First-principles data

optB88-vdW gives fcc zinc metal (remark: doubtful: it includes the strain energy of another functional's geometry) an energy relative to the hcp structure of 37.73 meV/atom.